Simulation summary

PdPtSi2 in Pmc2_1, no. 26
functional: HISS
volume: 14.6 A^3/atom

RhIn3 in Pnma, no. 62
functional: DFT (PBEsol)
volume: 20.2 A^3/atom

K3In2Br5 in I4/mmm, no. 139
functional: DFT (PBEsol)
ΔE_f: -1.39 eV atom⁻¹

Cr6CoRh in P-4m2, no. 115
functional: DFT (PBEsol)
mean density of states in a window of roughly ±0.4 eV centred on E_F: 1.370 states/eV per atom
spin polarization near the Fermi level: -2.60 %
maximum local spin moment: 0.705 μB

ZrTaCSn in P3m1, no. 156, 33% unlike-species pairs, P3m1 ordering
functional: DFT (r2SCAN)
mean density of states in a window of roughly ±0.4 eV centred on E_F: 0.466 states/eV per atom

C5H4Br2OS2 in C2/c, no. 15, at a pressure of 4 GPa
functional: r²SCAN+D3(BJ)
longest S bond length in the first coordination shell: 1.760 Å
ΔV/V: -16.24 %

Mg3Ga2O6 in R3m, no. 160
functional: optPBE-vdW
remark: doubtful: it includes the strain energy of another functional's geometry
ΔE_f: -2.47 eV atom⁻¹

Cs2KTbCl6 in P4/mmm, no. 123, 67% unlike-species pairs, P4/mmm ordering
functional: PBEsol+SOC
magnetic moment: 0.59 μ_B/atom